DFT results

1. OH-terminated amorphous HfO2 (6.7 OH nm⁻²), C atom (bonded to 2 H and 2 C; 0.3 Å above the adsorbate-free surface's top heavy atom) of intact adsorbed BuSH, adsorbate coverage of 0.84 per nm²: r2SCAN ΔSCF on r2SCAN+rVV10 geometries (remark: not checked against measurements; one small patch, and a learned potential made the glass) core-level C 1s binding-energy shift (relative to C bonded to 2 H and 2 C in gaseous BuSH, 1.52 and 1.53 Å from its heavy neighbours) -0.91 eV, initial-state part of the C 1s shift (relative to C bonded to 2 H and 2 C in gaseous BuSH, 1.52 and 1.53 Å from its heavy neighbours) 0.13 eV, final-state (screening) part of the C 1s shift (relative to C bonded to 2 H and 2 C in gaseous BuSH, 1.52 and 1.53 Å from its heavy neighbours) -1.04 eV
2. α-cristobalite SiO2(101) with 2.4 OSiMe3 and 2.4 OH per nm², O atom (in C7H6O; bonded to C, and to Si of the surface) of reacted benzaldehyde (turned into C8H9O (with CH3 from the slab, on Si)), coverage 0.61 per nm²: r2SCAN on r2SCAN+rVV10 geometries (remark: one of several forms of this termination; other products may be lower) initial-state Bader charge of O (no core hole) -1.40 e, atoms-in-molecules (AIM) charge on O with the core vacancy present and its charge counted -0.80 e, extra electrons in the adsorbate's Bader volumes with the core hole relative to the ground state (overestimate of charge transfer) 0.33
3. IGZO (space group P2/m, monoclinic), Al_Zn-Li_Zn, Ga/Zn row ordering, q = 0: DFT-r2SCAN Bader charge on a single O atom at 1.3 Å from the defect centre -1.38 e, Bader charge on a single O atom at 1.5 Å from the defect centre -1.44 e, average Bader charge of 2 O atoms 2.7 Å from the defect center (lower-valued of 2 types at that distance) -1.45 e, mean net Bader charge of 2 oxygen atoms located 2.7 Å from the center of the defect (algebraically higher of 2 site types there) -1.32 e, ⟨q_Bader⟩ over 4 Ga atoms at 2.8 Å from the defect centre 1.92 e, Bader charge of one O atom 3.3 Å from the defect center (lower value of the 2 types at that distance) -1.40 e
4. a single W adatom on Ru(0001) under 1.5% of biaxial compression: r2SCAN+rVV10 adatom–Ru bond length (shortest) at the most stable site 2.33 angstrom, adatom z coordinate at its ground-state site, with the clean surface's topmost atom at z = 0 1.77 angstrom, q_Bader at the most stable adsorption site 0.51 e, absolute Hirshfeld spin moment of the adatom at its most stable site 0.00 Bohr magnetons, hcp-hollow energy minus fcc-hollow energy -0.487 eV